Simulation summary

According to r2SCAN meta-GGA, CdGa4P4Se (R3m, no. 160) (-0.5% uniaxial strain along [0001]) has a strain energy per atom of 0.262 meV per atom and a uniaxial stress σ (positive in tension) of -0.775 GPa.
At the GGA-PBEsol level, magnesium aluminate (Cmcm, no. 63) (+2.25% uniaxial strain along [100], other dimensions held) shows a strain energy per atom of 6.147 meV per atom and a uniaxial stress σ (positive in tension) of 9.929 GPa.
According to GFN1-xTB (tight binding), GeSi9Sn2 (P3m1, no. 156) (-1.2% uniaxial strain along [0001]) has a strain energy per atom of 1.317 meV per atom and a uniaxial stress σ (positive in tension) of -1.606 GPa.
According to DFT-LDA, ordered GeS0.2Se0.6Te0.2 (R3m, no. 160) (+1% biaxial strain in the (0001) plane) has a strain energy per atom of 1.545 meV per atom and an average in-plane normal stress (+ tensile, − compressive) of 1.106 GPa.
According to r2SCAN meta-GGA, Cd5MgTe6 (C222, no. 21) (+1.5% shear strain between [010] and [001]) has a strain energy per atom of 0.483 meV per atom and a shear stress τ of 0.294 GPa.
At the r2SCAN meta-GGA level, TiV2MoO6 (R3) (+2.4% biaxial strain in the (11-20) plane) (remark: doubtful: two programs disagree under PBEsol) shows a strain energy per atom of 10.80 meV per atom.
According to PET-OMat-S (machine-learned potential), Mg2AgZn2Hg (C2/m) (+2.25% biaxial strain in the (001) plane, other dimensions held) has a strain energy per atom of 8.067 meV per atom and an average in-plane normal stress (+ tensile, − compressive) of 2.837 GPa.
According to GGA-PBEsol, alpha-cristobalite SiO2 (P41212) (-1% biaxial strain in the (100) plane) has a strain energy per atom of 0.731 meV per atom and an average in-plane normal stress (+ tensile, − compressive) of -0.396 GPa.
According to r2SCAN meta-GGA, ordered Ga0.75Al0.25P0.25As0.75 (Pmm2, no. 25) (+1.5% biaxial strain in the (001) plane) has a strain energy per atom of 3.889 meV per atom and an average in-plane normal stress (+ tensile, − compressive) of 1.841 GPa.
According to GGA-PBEsol, ordered Ge0.125Si0.875 (P-4m2, no. 115) (+1.5% biaxial strain in the (001) plane) has a strain energy per atom of 4.536 meV per atom and an average in-plane normal stress (+ tensile, − compressive) of 2.359 GPa.
At the MS-B86bl level, AlRu3Ti2 (P4/mmm, no. 123) (+1.2% biaxial strain in the (001) plane) shows a strain energy per atom of 4.875 meV per atom and an average in-plane normal stress (+ tensile, − compressive) of 5.225 GPa.
According to GGA-PBEsol, AlAs2Ga2N (Imm2, no. 44) (+1.5% uniaxial strain along [100]) has a strain energy per atom of 1.799 meV per atom and a uniaxial stress σ (positive in tension) of 2.151 GPa.
At the SG4 level, ordered Sn0.2Ge0.8S0.2Se0.8 (R3m, no. 160) (-3% uniaxial strain along [0001]) (remark: doubtful: it relaxed to a cell whose proportions differ from the given one's by over 8%) shows a strain energy per atom of 3.039 meV per atom and a uniaxial stress σ (positive in tension) of -1.506 GPa.
At the GGA-PBEsol level, ordered Sn0.25Si0.75 (Cmcm, no. 63) (-0.75% biaxial strain in the (100) plane) (remark: doubtful) shows a strain energy per atom of 0.983 meV per atom.
According to MACE-MPA-0+D3(BJ) (machine-learned potential), AsGa3P2 (P3m1, no. 156) (-3% biaxial strain in the (0001) plane) has a strain energy per atom of 21.04 meV per atom and an average in-plane normal stress (+ tensile, − compressive) of -5.478 GPa.
At the GGA-PBEsol level, Cd2Cs2Po2S (C2/m, no. 12) (+3% uniaxial strain along [001]) shows a strain energy per atom of 1.515 meV per atom and a uniaxial stress σ (positive in tension) of 0.441 GPa.
According to r2SCAN+rVV10, wolframite-type InVO4 (P2/c) (-1.5% biaxial strain in the (001) plane) has a strain energy per atom of 4.631 meV per atom and an average in-plane normal stress (+ tensile, − compressive) of -4.617 GPa.
According to MACE-MPA-0 (machine-learned potential), CdNi4Sc (F-43m, no. 216) (-2% uniaxial strain along [001]) has a strain energy per atom of 2.543 meV per atom and a uniaxial stress σ (positive in tension) of -2.971 GPa.
According to Tersoff (force field), wurtzite gallium nitride (+2% biaxial strain in the (11-20) plane) has a strain energy per atom of 10.25 meV per atom and an average in-plane normal stress (+ tensile, − compressive) of 7.097 GPa.
At the r2SCAN+D3(BJ) level, vanadium pentasulfide (P21/m, no. 11) (+1% biaxial strain in the (001) plane) shows a strain energy per atom of 1.354 meV per atom and an average in-plane normal stress (+ tensile, − compressive) of 1.056 GPa.
According to GGA-PBEsol, AgCl4Cu3 (I-42m, no. 121) (+0.8% biaxial strain in the (001) plane) has a strain energy per atom of 0.199 meV per atom and an average in-plane normal stress (+ tensile, − compressive) of 0.199 GPa.
At the GFN1-xTB (tight binding) level, Pb5SnTe6 (C2/m, no. 12) (+2.25% biaxial strain in the (100) plane) shows a strain energy per atom of 7.173 meV per atom and an average in-plane normal stress (+ tensile, − compressive) of 1.774 GPa.
At the SOGGA11 level, tantalum arsenide (I41md, no. 109) (+1.5% uniaxial strain along [001], other dimensions held) shows a strain energy per atom of 2.749 meV per atom and a uniaxial stress σ (positive in tension) of 3.463 GPa.
At the r2SCAN meta-GGA level, alpha′-gallium(III) sulfide (Cc, no. 9) (+2.4% biaxial strain in the (001) plane) shows a strain energy per atom of 5.229 meV per atom and an average in-plane normal stress (+ tensile, − compressive) of 1.480 GPa.